DFT results

compound & case & theory & remark & result \\
\hline
gaseous NbO2⁺ & singlet, cation of: niobium dioxide & ωB97X-D3(BJ) & - & harmonic frequency 1 of 3 (lowest to highest) 404 cm^-1; harmonic frequency 2 of 3 (lowest to highest) 1068 cm^-1; harmonic frequency 3 of 3 (lowest to highest) 1132 cm^-1 \\
interfacial Ni in the Cu(111)/Ti-TiN(111) coincidence interface (Ti-terminated TiN) & one solute atom per 0.66 nm², matched at 4:3 surface cells, rotated by 30°, TiN strained by -2.4% and -2.4% & DFT (PBEsol) & not checked against measurements; an idealized interface, with no sites tried inside the TiN & impurity segregation energy from substitutional solution in bulk copper, energetically most favourable site (negative if bound) -0.22 eV \\
4H-SiC & F dopant on a C site, 4H polytype, hexagonal (h) C site, charge +1, F relaxed off the site, no free-carrier scattering, 1e20 defects/cm³ & HSE06 (partly with r2SCAN force constants) + T-matrix and Boltzmann transport & the same calculation in r2SCAN missed its lab check on dopants that give free carriers; from a small supercell, whose images affect the defect strongly & average defect scattering rate of 2 THz phonons from mass contrast alone 0.0044 ns⁻¹; average defect scattering rate of 3 THz phonons from mass contrast alone 0.023 ns⁻¹; average defect scattering rate of 4 THz phonons from mass contrast alone 0.075 ns⁻¹; average defect scattering rate of 6 THz phonons from mass contrast alone 0.44 ns⁻¹; average defect scattering rate of 8 THz phonons from mass contrast alone 2.5 ns⁻¹; average defect scattering rate of 12 THz phonons from mass contrast alone 2.6 ns⁻¹ \\
non-crystalline InGaZnO4 & O atom (bonded to 2 In, 1 Ga and 1 Zn; 2.52 Å from the defect) at an O vacancy holding one H (charge +1; as H on metal; the missing O was bonded to 2 In, 1 Ga and 1 Zn; nearest metals Ga at 2.0 Å, In at 2.3 Å, Zn at 2.3 Å, In at 2.4 Å and Zn at 3.3 Å) & HSE06 on r2SCAN geometries & such values missed their lab check; a learned potential made the glass & nuclear quadrupole coupling constant C_Q of ¹⁷O 1.96 MHz \\